Calculated properties

| formula | system | method | remark | result |
|---|---|---|---|---|
| reaction Ru(C6H6)(chd)(g) + 1/2 Si2H6(g) → RuSi(s) + 2 C6H6(g) + 5/2 H2(g) | chd: 1,3-cyclohexadiene | CCSD(T) with measured sublimation enthalpies and rev-vdW-DF2's formation energy of the solid | - | reaction enthalpy at 298 K -2.39 eV |
| H-Si(111) surface with each top Si atom singly terminated | etch step (*Si)Si(OH)3 + H2O(g) + NH3(g) → *SiH + NH3(g) + Si(OH)4(g) (H2O breaking the last Si-Si back bond, with NH3 as the proton's relay; once the site has reacted with 2 H2O), 1.15 nm² cell | rev-vdW-DF2//r2SCAN+rVV10 | not checked against measurements; may include the relief of strain in an etched pit | reaction energy (from the separated reactants to the separated products) -1.20 eV; reaction energy (from the separated reactants to the adsorbed products, before desorption) -1.78 eV; desorption energy of both gaseous products 0.58 eV |
| surface step Ru(CH2CHCH2)* + O* → Ru* + CH2CHCH2O* on the Ru(0001) surface | - | RPBE//rev-vdW-DF2 | this method puts whole depositions too far uphill | reaction energy (each species adsorbed separately) 1.36 eV |
| elementary step cyclo[C(CH)CHCHCHCH]* + O* -> cyclo[C(C)CHCHCHCH]* + OH* on the Rh(111) surface | - | harmonic transition-state theory on RPBE//rev-vdW-DF2 | - | log10 of the forward rate constant in s⁻¹ (200 °C, per site at unit coverages) -0.6; log10 of the forward rate constant in s⁻¹ (300 °C, per site at unit coverages) 1.8; log10 of the forward rate constant in s⁻¹ (400 °C, per site at unit coverages) 3.5; log10 of the backward rate constant in s⁻¹ (300 °C, per site at unit coverages) 4.5 |